Calculated properties

crystal & system & functional & result \\
\hline
Rh substituting for one Mo atom 4.0 Å beneath the stepped Mo(321) surface & - & rev-vdW-DF2 & height of Rh above the clean surface's top atoms -3.97 Å; displacement of Rh from the lattice site 0.05 Å; distance from Rh to the nearest Mo 2.71 Å; Bader charge of Rh -0.86 e; largest displacement of a host atom 0.07 Å \\
Rh_Cu in Cu(100) (site depth 5.4 Å) & - & rev-vdW-DF2 & height of Rh above the clean surface's top atoms -5.34 Å; displacement of Rh from the lattice site 0.02 Å; distance from Rh to the nearest Cu 2.57 Å; Bader charge of Rh -0.38 e; largest displacement of a host atom 0.05 Å \\
Rh substituting for one Ir atom at a depth of 3.5 Å in Si-terminated IrSi(011) & cell edges b₀ < a₀ < c₀ & rev-vdW-DF2 & height of Rh above the clean surface's top atoms -3.51 Å; displacement of Rh from the lattice site 0.02 Å; distance from Rh to the nearest Si 2.38 Å; distance from Rh to the nearest Ir 2.82 Å; Bader charge of Rh -0.74 e; largest displacement of a host atom 0.04 Å \\
Rh substituting for one Nb atom at a depth of 4.1 Å in Si-terminated NbSi2(10-12) & - & rev-vdW-DF2 & height of Rh above the clean surface's top atoms -4.20 Å; displacement of Rh from the lattice site 0.09 Å; distance from Rh to the nearest Si 2.58 Å; Bader charge of Rh -0.68 e; largest displacement of a host atom 0.12 Å \\
single Rh-for-Si substitution 0.6 Å under the mixed Co–Si termination of CoSi(100) & - & rev-vdW-DF2 & height of Rh above the clean surface's top atoms -0.64 Å; displacement of Rh from the lattice site 0.05 Å; distance from Rh to the nearest Co 2.36 Å; distance from Rh to the nearest Si 2.59 Å; Bader charge of Rh -0.35 e; largest displacement of a host atom 0.16 Å \\
single Rh-for-Ir substitution 2.3 Å under the mixed Al–Ir termination of IrAl(110) & - & rev-vdW-DF2 & height of Rh above the clean surface's top atoms -2.34 Å; displacement of Rh from the lattice site 0.00 Å; distance from Rh to the nearest Al 2.53 Å; distance from Rh to the nearest Ir 2.98 Å; Bader charge of Rh -1.44 e; largest displacement of a host atom 0.01 Å \\